First-principles data

crystal, symmetry, case, theory, result
CdLaZnIn2 intermetallic, I4mm, -, r2SCAN meta-GGA, bulk resistivity at room temperature 22.6 μΩ-cm
lead zinc sulfide PbZnS2, Pmn2_1, P = 1 GPa, r2SCAN meta-GGA, a-axis lattice constant 3.917 angstrom; unit cell dimension b 11.47 angstrom; c-axis lattice parameter 4.491 angstrom; ρ 5.540 g/cm3; mean nearest-neighbour distance 2.470 angstrom
Sr2Sc2Si2PN5, P1, -, HLE17, calculated band gap E_g 2.67 eV
In4BiSb3, P-43m, +2.4% uniaxial strain along [001], DFT-LDA, strain energy 1.925 meV per atom; uniaxial stress σ (positive in tension) 0.844 GPa
Na2HgSiS4, I-42m, -, HSE06 hybrid DFT, m_e* 0.26 m_e
TiIrZn2 intermetallic, F-43m, -, DFT (PBEsol), K_0 178 GPa
cesium lutetium oxide CsLuO2, P6_3/mmc, -, TASK, m_e* 0.44 m_e
Sn5SSe3Te, R3m, [0001] axis strained uniaxially by -0.75%, HSE06 hybrid DFT, average volume per atom 28.0 A^3/atom